Compound	Symmetry	Case	Method	Remark	Result
tetragonal Al8Cu4Y	I4/mmm, #139	uniaxial ε_[110] = +3%, ε⊥ = 0	PBE	-	density of states within about 0.4 eV of the Fermi level 0.295 states/eV per atom; energy relative to the unstrained cell 7.333 meV/atom; uniaxial stress, positive in tension 5.000 GPa
hexagonal WNbB4	P-6m2, #187	-	optB86b-vdW	-	density of states within about 0.4 eV of the Fermi level 0.241 states/eV per atom
monoclinic Si6C5Ge	Cm, #8	-	PBE	-	density of states within about 0.4 eV of the Fermi level 0.088 states/eV per atom
hexagonal W2NbTaS8	P-6m2, #187	-	rev-vdW-DF2	-	density of states within about 0.4 eV of the Fermi level 0.344 states/eV per atom
monoclinic VTi2CN2	C2/m, #12	-1% (100) biaxial strain	LDA	-	density of states within about 0.4 eV of the Fermi level 0.418 states/eV per atom; energy relative to the unstrained cell 3.558 meV/atom; mean in-plane stress, positive in tension -6.454 GPa
monoclinic Nb2TiN3	C2/c, #15	-	PBE	-	density of states within about 0.4 eV of the Fermi level 0.442 states/eV per atom; highest zone-centre vibration of the computed cell 584.4 cm⁻¹; energy relative to the C2/m order 4.742 meV/atom
Ba2LaAg3O7	Pmmm	on the lattice of Ba2LaCu3O7	vdW-DF2	doubtful	density of states within about 0.4 eV of the Fermi level 0.183 states/eV per atom
trigonal ZnCoO2	P3m1, #156	-1.2% (0001) biaxial strain	PBEsol	doubtful	density of states within about 0.4 eV of the Fermi level 0.554 states/eV per atom; spin polarisation near the Fermi level -73.31 %
rhombohedral Al3Fe3Se4O4	R3m, #160	lattice fixed to that of Fe3Al3S4O4	PBEsol	-	density of states within about 0.4 eV of the Fermi level 0.416 states/eV per atom; spin polarisation near the Fermi level -21.55 %; largest spin moment on one atom 2.537 μB
hexagonal Co6MgGe6	P6/mmm, #191	-0.5% (10-10) biaxial strain	LDA	-	density of states within about 0.4 eV of the Fermi level 0.617 states/eV per atom
monoclinic Sn2NiAg5	Pm, #6	-	PBEsol	-	density of states within about 0.4 eV of the Fermi level 0.385 states/eV per atom
monoclinic VNbTiN3	C2, #5	-	revTPSS	-	density of states within about 0.4 eV of the Fermi level 0.513 states/eV per atom; spin polarisation near the Fermi level 12.72 %; largest spin moment on one atom 1.002 μB
monoclinic W3NbS3Se5	Pm, #6	+2.4% (001) biaxial strain	GFN1-xTB (tight binding)	-	density of states within about 0.4 eV of the Fermi level 0.297 states/eV per atom; energy relative to the unstrained cell 11.74 meV/atom; mean in-plane stress, positive in tension 4.136 GPa
orthorhombic WZrGe2	Pmmn, #59	-	PBE	-	density of states within about 0.4 eV of the Fermi level 0.516 states/eV per atom
NaEuZn2	P4/mmm	at 2 GPa	PBE	-	density of states within about 0.4 eV of the Fermi level 1.077 states/eV per atom; largest spin moment on one atom 6.560 μB
trigonal B5AlN5P	P3m1, #156	-	r2SCAN	-	density of states within about 0.4 eV of the Fermi level 0.028 states/eV per atom